We ran GGA-PBEsol on LiMnRu2 (R-3m) (9 GPa) and found that its unit-cell parameter a is 4.011 Å, its unit-cell edge length c is 9.806 Å, its crystallographic density D_x is 9.629 g/cm3, its mean nearest-neighbour distance is 2.451 Å, its shortest bond length from Mn to its first coordination sphere is 2.451 Å and its longest Mn–X distance (X = first-shell neighbor) is 2.456 Å.

When CdI2-type zirconium ditelluride is calculated with r2SCAN+D3(BJ), the unit-cell parameter a is 3.983 Å, the unit-cell edge length c is 6.707 Å, the crystallographic density D_x is 6.243 g/cm3, the mean nearest-neighbour distance is 2.902 Å, the shortest bond length from Zr to its first coordination sphere is 2.902 Å and the longest Zr–X distance (X = first-shell neighbor) is 2.902 Å. When ZrTe2 (P-3m1) is measured, a = 3.952 Å (CdI2 type) and the density is 6.38 g/cm³.

We ran GGA-PBEsol on Ag2NiPd9 (P4/mmm) ((001) biaxial strain, ε = -2%) and found that its unit-cell parameter a is 3.806 Å, its unit-cell edge length c is 11.89 Å, its crystallographic density D_x is 11.88 g/cm3, its mean nearest-neighbour distance is 2.682 Å, its shortest bond length from Ni to its first coordination sphere is 2.672 Å and its longest Ni–X distance (X = first-shell neighbor) is 2.692 Å.

We ran r2SCAN+D3(BJ) on 2H-niobium disulfide (P6_3/mmc) (uniaxial strain ε = +1.5% along [1-100]) and found that its unit-cell parameter a is 3.364 Å, its unit-cell edge length c is 11.91 Å, its crystallographic density D_x is 4.514 g/cm3, its mean nearest-neighbour distance is 2.471 Å, its shortest bond length from S to its first coordination sphere is 2.471 Å and its longest S–X distance (X = first-shell neighbor) is 2.481 Å. When unstrained NbS2 (2H, P63/mmc) is measured, a = 3.31, c = 11.89 Å. When unstrained NbS2 (hexagonal, P63/mmc) is measured, the density is 4.41 g/cm³.